Calculated properties

LiYSe₂ in R3̄m, #166, negative charge carriers (e⁻) by r2SCAN with spin–orbit coupling => maximum PF/τ at 300 K 12 ×10¹⁰ W/(m K² s), maximum PF/τ at 600 K 32 ×10¹⁰ W/(m K² s), maximum PF/τ at 900 K 57 ×10¹⁰ W/(m K² s)
Ba₂HfTiO₆ in P4mm, #99, negative charge carriers (e⁻) by HSE06 with spin–orbit coupling => maximum power factor divided by relaxation time at 600 K with a Seebeck coefficient magnitude of at least 100 μV/K 20 ×10¹⁰ W/(m K² s)
ordered Zr₀.₅Ti₀.₅Se₂ in P2/m, #10, negative charge carriers (e⁻) by HSE06 with spin–orbit coupling => maximum PF/τ at 300 K 17 ×10¹⁰ W/(m K² s), maximum PF/τ at 600 K 52 ×10¹⁰ W/(m K² s), maximum PF/τ at 900 K 84 ×10¹⁰ W/(m K² s)
AgAlSnSe₄ in I4̄, #82, valence-band holes by HSE06 with spin–orbit coupling => maximum PF/τ at 300 K 20 ×10¹⁰ W/(m K² s), maximum PF/τ at 600 K 35 ×10¹⁰ W/(m K² s), maximum PF/τ at 900 K 42 ×10¹⁰ W/(m K² s)
BiSb₃S₆ in P2₁/m, #11, valence-band holes by r2SCAN with spin–orbit coupling (remark: The undoped crystal's own electrons and holes change the coefficient by 10 μV/K or more up to 10¹⁹ per cm³ at 900 K, and the second set's often at heavier doping and lower temperature too. Those values hang on the gap, and on giving electrons and holes the same relaxation time. r2SCAN usually makes a gap too narrow. HSE06 gives these bands a gap of 1.24 eV) => maximum PF/τ at 300 K 7.1 ×10¹⁰ W/(m K² s), maximum PF/τ at 600 K 12 ×10¹⁰ W/(m K² s), maximum PF/τ at 900 K 15 ×10¹⁰ W/(m K² s)
Cu₂HgSnTeS₃ in Cm, #8, negative charge carriers (e⁻) by HSE06 with spin–orbit coupling => maximum PF/τ at 300 K 1.9 ×10¹⁰ W/(m K² s), maximum PF/τ at 600 K 6.7 ×10¹⁰ W/(m K² s), maximum PF/τ at 900 K 14 ×10¹⁰ W/(m K² s)
Na₂SnO₃ (sodium stannate) in C2/c, #15, negative charge carriers (e⁻) by r2SCAN with spin–orbit coupling => maximum PF/τ at 300 K 2.4 ×10¹⁰ W/(m K² s), maximum PF/τ at 600 K 6.8 ×10¹⁰ W/(m K² s), maximum PF/τ at 900 K 12 ×10¹⁰ W/(m K² s)
ordered Cd₀.₈Zn₀.₂Se in R3m, #160, valence-band holes by r2SCAN with spin–orbit coupling (remark: The undoped crystal's own electrons and holes change the coefficient by 10 μV/K or more up to 10¹⁸ per cm³ at 900 K, and the second set's often at heavier doping and lower temperature too. Those values hang on the gap, and on giving electrons and holes the same relaxation time. r2SCAN usually makes a gap too narrow. HSE06 gives these bands a gap of 1.45 eV) => maximum power factor divided by relaxation time at 300 K with a Seebeck coefficient magnitude of at least 100 μV/K 4.1 ×10¹⁰ W/(m K² s), maximum power factor divided by relaxation time at 600 K with a Seebeck coefficient magnitude of at least 100 μV/K 17 ×10¹⁰ W/(m K² s)